Simulation summary

LAK on r2SCAN geometries run on In-Zn-O in the amorphous phase (In:Zn at. ratio 1:2), O atom (neighbours Zn at 2.02 Å (which has 5 O), Zn at 2.13 Å (5 O), In at 2.17 Å (5 O), In at 2.19 Å (5 O); 2.45 Å from the defect) at an O vacancy (charge 0; the missing O was bonded to 2 In and 3 Zn; nearest metals Zn at 2.0 Å, In at 2.0 Å, Zn at 2.1 Å, In at 2.2 Å and Zn at 2.5 Å) (remark: such values missed their lab check; a learned potential made the glass; it may ionize in a larger cell; the sign means little, as η is near 1) finished: ¹⁷O quadrupole coupling C_Q (eQV_zz/h) = 1.64 MHz, quadrupolar asymmetry parameter ηQ = 0.93
r2SCAN run on a Si dangling bond (backed by three O) near the interface of SiO2 on the polar faces of 4H-SiC, 4.6 Å into the amorphous SiO2 from interface 1, the Si face, (0001), of 4H-SiC against SiO2, total charge +1, reaction: Si-H + H on an anion → bare Si + H2 (remark: one path at one site in one model; the bonds that change differ from those named; only H's modes are counted; the same calculation in HSE06 missed its lab check) finished: ΔE_ZPE‡ (forward, H) = -0.152 eV, ZPE correction to the forward barrier (D) = -0.107 eV, ΔZPE of the reverse barrier with hydrogen = 0.076 eV, ΔZPE of the reverse barrier with deuterium = 0.053 eV, zero-point energy contribution to ΔE of reaction, with hydrogen = -0.227 eV, reaction ZPE change, products minus reactants, with D = -0.161 eV
DD-PBE0 on r2SCAN+rVV10 geometries run on orthorhombic strontium stannate [Pnma, no. 62] finished: calculated E_gap = 4.1 eV [measured: optical gap = 4.06 eV (perovskite)]
LDA run on wurtzite GaN doped with 33.3% Sc on the cation sites, (0001) thin film under +1% biaxial strain, one quasirandom Ga32Sc16N48 supercell (remark: not checked against measurements) finished: piezoelectrically stiffened longitudinal sound velocity along the c axis = 6.85 km/s
BEEF-vdW on rev-vdW-DF2 geometries run on bare Mo(110), ordered monolayer of the phosphonic acid C6H7O3P (R-PO(OH)2 → RPO3* + H2, R = phenyl) (remark: this kind of calculation missed its lab check) finished: surface coverage that minimizes the energy per molecule (out of 3.58, 4.09 and 4.77) = 3.58 molecules/nm²
r2SCAN-D4 on a saddle from the learned potential OrbMol-v2 run on gas-phase reaction Co(acac)2 + AlH3 → CoH(acac) + AlH2(acac), acac: acetylacetonate (remark: not checked against measurements; DFT didn't confirm this saddle) finished: transition-state electronic energy relative to the separated reactants (quartet path, step 1 of 2) = -94.9 kJ/mol
transition-state theory on r2SCAN+rVV10 run on clean ruthenium (0001) surface, reaction HfCp(NMe2)3 → Hf(C5H5)(NMe2)2* + NMe2* (HfCp(NMe2)3 = (cyclopentadienyl)tris(dimethylamido)hafnium) at a full inhibitor layer of (dimethylamino)trimethylsilane (bound by SiMe3(NMe2) → SiC5H14N* + ½ H2; 1.9 per nm²), 1.57 nm² supercell, gas pressure 10 Pa (remark: not checked against measurements; from a constrained structure, not a true saddle; the inhibitors move aside, over an unknown barrier; with estimated vibrations) finished: base-10 logarithm of the Arrhenius A factor for reaction from the adsorbed precursor state in s⁻¹ at 250 °C = 8.4, log10 of the first-order rate constant for reaction of the adsorbed species, in s⁻¹, at 250 °C = -6.7
r2SCAN run on amorphous In-Ga-Zn-O (In:Ga:Zn = 1:1:2), O atom (bonded to 1 In, 1 Ga and 2 Zn; 3.70 Å from the defect) at interstitial H (charge +1; as a hydroxyl; nearest metals Ga at 2.4 Å, Zn at 2.6 Å, Zn at 2.8 Å, Ga at 2.8 Å and In at 3.0 Å) (remark: such values missed their lab check; a learned potential made the glass) finished: ¹⁷O quadrupole coupling C_Q (eQV_zz/h) = 4.26 MHz, quadrupolar asymmetry parameter ηQ = 0.36